Simulation summary

r²SCAN run on intermetallic LiGdPtSn (F-43m, cubic) finished: ratio of bulk modulus to shear modulus = 1.91, longitudinal sound velocity = 4.04 km/s, transverse acoustic velocity = 2.24 km/s, v_m = 2.50 km/s, characteristic Debye temperature Θ = 278 K, theoretical minimum κ_L = 0.66 W/(m·K)
r²SCAN run on scandium aluminum silicide Sc4Al3Si (Pmm2, orthorhombic) finished: average volume per atom = 20.4 Å³ per atom